Computed values

DFT-r2SCAN predicts that LuOCl (space group C2/m) has a volume of 19.5 Å³/atom.